DFT results

According to PET-MAD-S 1.6 (machine-learned potential), the (100) surface of La4SnSe3 (I4/mmm) (9.2 Å film) has a specific surface energy of 0.55 J/m^2.

At the DFT-PBEsol level, a (11-20) slab of K<sub>2</sub>Na<sub>2</sub>HgAs<sub>2</sub> (R-3m) (5.3 Å thick film) shows a specific surface energy of 0.24 J/m^2.

According to DFT-PBEsol, a (100) slab of HfNb<sub>2</sub>N (P4/nmm) (4.9 Å thick film) has a specific surface energy of 2.53 J/m^2.

At the DFT-PBEsol level, the (10-11) surface of ScCo6Ge4Si2 (P6/mmm) (7.4 Å film) shows a specific surface energy of 1.99 J/m^2.

At the SCAN+rVV10 level, a (100) slab of ordered Mg<sub>0.5</sub>Hg<sub>0.5</sub>Te (Pmn2<sub>1</sub>) (11.5 Å thick film) (remark: doubtful: it includes the strain energy of another functional's geometry) shows a specific surface energy of 0.34 J/m^2.

According to vdW-DF-cx, a (100) slab of Hf<sub>2</sub>Ti<sub>4</sub>In<sub>3</sub> (C2/m) (20.7 Å thick film) (remark: doubtful: it includes the strain energy of another functional's geometry) has a specific surface energy of 1.98 J/m^2.

According to LAK, a (001) slab of Mg<sub>2</sub>BN<sub>2</sub>Br (C2/c) (12.2 Å thick film) (remark: doubtful: it includes the strain energy of another functional's geometry) has a specific surface energy of 0.60 J/m^2.

At the DFT-PBEsol level, the (010) surface of IrNi5 (Amm2) (3.8 Å film) shows a specific surface energy of 2.73 J/m^2.

At the r2SCAN+SOC level, a (11-20) slab of Mo<sub>4</sub>GaGeC<sub>2</sub> (P-6m2) (6.2 Å thick film) (remark: doubtful: it includes the strain energy of another functional's geometry) shows a specific surface energy of 2.22 J/m^2.

According to DFT-PBEsol, a (10-10) slab of CsKNaP (P-3m1) (4.5 Å thick film) has a specific surface energy of 0.23 J/m^2.

At the HSEsol level, the (010) surface of Rb2ZrCl4Br2 (C2/m) (3.6 Å film) (remark: doubtful: it includes the strain energy of another functional's geometry) shows a specific surface energy of 0.09 J/m^2.

At the PET-MAD-S 1.6 (machine-learned potential) level, a (11-20) slab of HfZrSbAs (P-3m1) (5.8 Å thick film) shows a specific surface energy of 1.54 J/m^2.